Within r2SCAN meta-GGA, MgHf3N4 (Pm-3m) (face: (6 1 0)) is found to have a {610} Wulff area fraction of 0.0 %. YRhO3 (Cmcm) was studied in r2SCAN meta-GGA, where its elastic shear modulus equals 98 GPa and its Young modulus equals 256 GPa.